Calculated properties

ZrSiO4 (space group I41/amd), P on Si's site, charge 0, spin 1/2, about Cs symmetry, nucleus: Zr with 8 O at 2.19 to 2.33 Å, with the most spin
functional: DD-PBE0 on HSE06 geometries
remark: hardly checked against measurements for such a metal; this charge is never the stable one; the orbital term is left out, and may be large; the isotropic part lacks core polarization
⁹¹Zr anisotropic hyperfine coupling constant b (A∥ = a + 2b): 27.4 MHz